Calculated properties

* Pt5CdSb (space group P4/mmm): r²SCAN average Pt Bader charge -0.35 e, average Cd Bader charge 0.78 e, average Sb Bader charge 0.98 e